Calculated properties

optB88-vdW gives a neutral bismuth-site vacancy (VBi) in BiSb (R3m) (32-atom host supercell, Bi-rich regime) (remark: doubtful: it includes the strain energy of another functional's geometry) a defect formation energy of 1.21 eV.
optB88-vdW predicts that a neutral Te-on-W antisite in WMoS2Te2 (Pmn21) (24-atom cell, from the pure elements) (remark: doubtful: it includes the strain energy of another functional's geometry) has a defect formation energy of 4.39 eV.
PBEsol predicts that a neutral lanthanum-site vacancy (VLa) in In2LaN3 (P-3m1) (24-atom cell, μi = μi(pure element)) has a defect formation energy of 6.63 eV.
PBEsol gives a neutral Ga-on-Al antisite in Na2GaAlO4 (C2/m) (32-atom cell, from the pure elements) a defect formation energy of 2.82 eV.
r2SCAN predicts that a neutral copper-site vacancy (VCu) in Sn2Ni2CuAg3 (Amm2) (32-atom cell, μi = μi(pure element)) (remark: doubtful: it includes the strain energy of another functional's geometry) has a defect formation energy of 0.22 eV.
PBE predicts that a neutral niobium-site vacancy (VNb) in Nb2SC MAX phase (32-atom cell, μi = μi(pure element)) (remark: doubtful: it includes the strain energy of another functional's geometry) has a defect formation energy of 1.19 eV.
r2SCAN predicts that the neutral hydrogen interstitial (H_i) in VNbTi2O8 (P1) (36-atom cell, μi = μi(pure element)) (remark: doubtful: it includes the strain energy of another functional's geometry) has a defect formation energy of 0.49 eV.
r2SCAN+rVV10 gives a neutral selenium antisite on the tellurium site (SeTe) in ordered ZnSe0.5Te0.5 (Cm) ((11-20) biaxial strain ε = -1.5%, 32-atom cell, relative to the pure elements) (remark: doubtful: it includes the strain energy of another functional's geometry) a defect formation energy of -0.77 eV.
PET-OMat-S (machine-learned potential) gives a neutral Ba vacancy in BaAgBi (P63/mmc) (24-atom cell, from the pure elements) a defect formation energy of 3.09 eV.
PBEsol+D3(BJ) gives a neutral indium antisite on the gallium site (InGa) in ordered In0.75Ga0.25N (Pm) (32-atom cell, μi = μi(pure element)) (remark: doubtful: it includes the strain energy of another functional's geometry) a defect formation energy of 0.59 eV.
r2SCAN predicts that a neutral oxygen-site vacancy (VO) in delafossite AlAgO2 (R-3m) (28-atom cell, μi = μi(pure element)) has a defect formation energy of 5.10 eV.
LAK predicts that a neutral Si vacancy (next to 1 Ge and 3 Si) in Si4Ge3Sn (P3m1) (32-atom cell, from the pure elements) (remark: doubtful: it includes the strain energy of another functional's geometry) has a defect formation energy of 0.67 eV.
PBE predicts that a neutral nitrogen-site vacancy (VN) (site 1 of 4) in ordered ZnSn0.5Ge0.5N2 (Pc) (32-atom cell, μi = μi(pure element)) has a defect formation energy of 1.75 eV.
optB88-vdW gives a neutral tin antisite on the selenium site (SnSe) (site 3 of 3) in PtSnSSe3 (P3m1) (24-atom cell, μi = μi(pure element)) (remark: doubtful: it includes the strain energy of another functional's geometry) a defect formation energy of 0.61 eV.
PBE predicts that a neutral strontium-site vacancy (VSr) in cubic TiSrO3 (40-atom cell, μi = μi(pure element)) (remark: doubtful: it includes the strain energy of another functional's geometry) has a defect formation energy of 8.16 eV.
PBE+D3(BJ) predicts that a neutral N vacancy (site 6 of 6) in In2GaAl3N6 (P3m1) (36-atom cell, from the pure elements) (remark: doubtful: it includes the strain energy of another functional's geometry) has a defect formation energy of 1.36 eV.
PBE gives a neutral Li interstitial in ZnS (I-4m2) (under -1.5% of biaxial strain in the (001) plane, 32-atom cell, Zn-rich) a defect formation energy of 1.01 eV.
PBEsol predicts that a neutral copper-site vacancy (VCu) (8-fold site) in AlCu2Ag2 (I4mm) (25-atom cell, μi = μi(pure element)) has a defect formation energy of 0.53 eV.
r2SCAN+D3(BJ) predicts that a neutral hydrogen-site vacancy (VH) (next to 6 H, 3 Hf and 1 Zr) in ordered Hf0.5Zr0.5H2 (Imma) (24-atom cell, μi = μi(pure element)) (remark: doubtful: it includes the strain energy of another functional's geometry) has a defect formation energy of 0.85 eV.
MACE-MPA-0 (machine-learned potential) gives a neutral niobium-site vacancy (VNb) in NbTaO5 (C2/m) (28-atom cell, μi = μi(pure element)) a defect formation energy of 12.06 eV.
r2SCAN gives a neutral aluminum antisite on the phosphorus site (AlP) in wurtzite AlP (P63mc) (36-atom host supercell, P-rich regime) a defect formation energy of 6.27 eV.
LDA predicts that a neutral native scandium interstitial (Sc_i) in Sc2SeTe2 (P-6m2) (35-atom cell, μi = μi(pure element)) (remark: doubtful: it includes the strain energy of another functional's geometry) has a defect formation energy of -1.11 eV.
rSCAN predicts that a neutral aluminum-site vacancy (VAl) in Al4RhRu3 (Im-3m) (32-atom cell, μi = μi(pure element)) (remark: doubtful) has a defect formation energy of 4.53 eV.
r2SCAN+D4 gives a neutral antimony-site vacancy (VSb) in InGaSbBi (R3m) (28-atom cell, μi = μi(pure element)) (remark: doubtful: it includes the strain energy of another functional's geometry) a defect formation energy of 1.60 eV.